Simulation summary

Task: estimate the PET-OMat-S+D3(BJ) (machine-learned potential) result for Ba3 In1 N3 [P63/m] (remark: without LO-TO splitting).
Answer: highest-frequency Γ mode without LO–TO splitting 507 cm^-1

Task: estimate the r2SCAN result for ordered Ga0.375Al0.625As [P3m1] (remark: without LO-TO splitting).
Answer: highest-frequency Γ mode without LO–TO splitting 388 cm^-1